With r²SCAN, we obtain for LaTaO₄ (space group P2/c) (ε_[001] = -0.5%, uniaxial) a longest center-to-vertex distance in the Ta coordination polyhedron of 2.212 Å and a mean transverse normal strain of 0.183 %.
Calculations on SbTaCl₈ (space group Cmmm) (at p = 1.5 GPa) with PBE+D3(BJ) yield a longest center-to-vertex distance in the Ta coordination polyhedron of 2.381 Å and a relative volume change of -7.528 %.